According to rSCAN, LiNbRhAl (space group F-43m) (remark: doubtful: the gap is so narrow that the bands may be inverted) has an electron effective mass of 0.24 m₀. According to r2SCAN+D3(BJ), AuCuBi2O2S2 (space group P-4m2) (keeping the AgCuBi2O2S2 lattice) has an electron effective mass of 0.28 m₀. At the MVS level, CuReO4 (space group I41cd) shows an electron effective mass of 5.26 m₀. According to rev-vdW-DF2, CdB2O4 (space group I4/m) has an electron effective mass of 0.61 m₀. According to DFT (PBEsol), Sr4Hf3O10 (space group I4/mmm) (+1% biaxial strain in the (110) plane) has an electron effective mass of 0.49 m₀. At the rev-vdW-DF2 level, LaSnTe3 (space group P-31m) shows an electron effective mass of 0.48 m₀. At the TM level, Mg2SnZnO4 (space group P2/m) (at 8 GPa) (remark: doubtful: the gap is so narrow that the bands may be inverted) shows an electron effective mass of 0.41 m₀. According to DFT-LDA, Sn3As4 (space group P-43m) (at 1 GPa) has an electron effective mass of 0.24 m₀.